Simulation summary

Within DFT (r2SCAN), trigonal ScAgSe2(10-10) (space group P-3m1) (film thickness 6.7 Å) is found to have an EA of 4.09 eV. A substitutional Hg impurity at the Ga site in chalcopyrite AgGaTe2 (1/8 substitution) was studied in r2SCAN+SOC (remark: doubtful: it includes the strain energy of another functional's geometry), where its substitution energy equals 0.93 eV. Pd4CoNi3Ge4 (space group I-42m) was studied in DFT (r2SCAN), where its density equals 9.768 g/cm3, its average nearest-neighbour interatomic distance equals 2.376 Å, its lattice parameter a equals 5.092 Å, its lattice parameter c equals 12.47 Å, its Ni–neighbour distance averaged over the 8 closest atoms equals 2.453 Å and its Co–neighbour distance averaged over the 8 closest atoms equals 2.428 Å. The (10-10) surface of CuPd6AuSn4 (space group P-3m1) (11.7 Å film) was studied in DFT (r2SCAN), where its surface energy per unit area equals 1.04 J m-2. Within hybrid DFT (HSE06), the (101) surface of Co2CuAl3 (space group P4/mmm) (10.8 Å film) (remark: doubtful: the cells may be in different spin or electronic states, so their differences needn't come from the stated change) is found to have a D(E) averaged from about 0.2 eV below to about 0.2 eV above E_F of 0.250 states/eV per atom. A substitutional Zn impurity at the Ni site (site 5 of 5) in tetragonal PtNi12Sb3 (space group P4/mmm) (Zn doping level: 8.33%) was studied in hybrid DFT (HSE06), where its D(E) averaged from about 0.4 eV below to about 0.4 eV above E_F equals 0.533 states/eV per atom. Within DFT (PBEsol), monoclinic Ac4Cu3AgO4SeS3 (space group Cm) is found to have an E_form of -2.06 eV/atom. Within SCC-DFTB (tight binding), hcp Ag (space group P63/mmc) is found to have a D(E) averaged from about 0.2 eV below to about 0.2 eV above E_F of 0.351 states/eV per atom and a mean Fermi velocity ⟨v_F⟩ of 11.25 10⁵ m/s. Within DFT (PBEsol), Sc4Pd2HgIn (space group C2/m) is found to have a D(E) averaged from about 0.4 eV below to about 0.4 eV above E_F of 0.856 states/eV per atom. hexagonal SrAl2As2(11-20) (space group P63/mmc) (film thickness 4.0 Å) was studied in DFT (r2SCAN), where its ionization potential (IP) equals 3.58 eV. Within r2SCAN+rVV10, monoclinic SnGeSe3 (space group P21/c) is found to have a lattice parameter a of 7.494 Å, a cell length b of 10.45 Å, a lattice parameter c of 7.276 Å, a density of 5.171 g/cm3, an average nearest-neighbour interatomic distance of 2.444 Å and a ∠(a, c) of the conventional cell of 105.0 °. Within SG4, tetragonal Hf2TiNi(110) (space group P4/mmm) (film thickness 11.0 Å) is found to have a D(E) averaged from about 0.2 eV below to about 0.2 eV above E_F of 1.158 states/eV per atom.